Computed values

| formula | symmetry | system | theory | result |
|---|---|---|---|---|
| Sc4RhCu3 | P4/mmm | - | HSE06 hybrid DFT | density of states within about 0.2 eV of the Fermi level 0.586 states/eV per atom |
| MoSi2-type Ti2Pd | #139 | uniaxial ε_[001] = +1.5%, ε_⊥ = 0 | DFT-LDA | density of states within about 0.2 eV of the Fermi level 0.689 states/eV per atom; mean Fermi velocity 3.883 10⁵ m/s |